Simulation summary

Task: estimate the HSEsol result for α-Mg3Bi2 [P-3m1].
Answer: formation energy -0.34 eV per atom
In experiments on it, the formation enthalpy is -36.5 kcal/mol, or -0.317 eV/atom.